3-hexyne adsorbed on Si(100)-(2×1), with one H on each dimer atom, associative (non-dissociative) adsorption at 0.85 nm⁻² | r2SCAN+rVV10 (remark: at best metastable, as a reacted form is lower in r2SCAN+rVV10) | net QTAIM charge of the adsorbate -0.01 e | adsorption-induced change in vacuum level, ΔE_vac -0.09 eV
CN/Ru(0001) with 3.9 CN nm⁻² preadsorbed, surface cell area 1.02 nm² | rev-vdW-DF2 | net atoms-in-molecules (AIM) charge of the adsorbate -0.57 e | ΔΦ (after minus before adsorption) 0.34 eV | upper end of the adsorbate's harmonic vibrational spectrum 1852 cm^-1
BHOC(CH3)(CHC(CH3)(O)) adsorbed on Mo(111) | rev-vdW-DF2 | net atoms-in-molecules (AIM) charge of the adsorbate -1.63 e | change in work function due to adsorption of one adsorbate per 1.2 nm² -0.37 eV | upper end of the adsorbate's harmonic vibrational spectrum 3058 cm^-1
SiH4 on α-cristobalite SiO2(101) with 4.9 Si-H/nm², associative (non-dissociative) adsorption at 0.61 nm⁻² | r2SCAN+rVV10 | net QTAIM charge of the adsorbate 0.01 e | adsorption-induced change in vacuum level, ΔE_vac 0.02 eV
cyclo-C(CHCH)CHCHCHCH_ads at the Rh(211) surface | rev-vdW-DF2 | net atoms-in-molecules (AIM) charge of the adsorbate -0.38 e | change in work function due to adsorption of one adsorbate per 1.07 nm² -0.72 eV | upper end of the adsorbate's harmonic vibrational spectrum 3112 cm^-1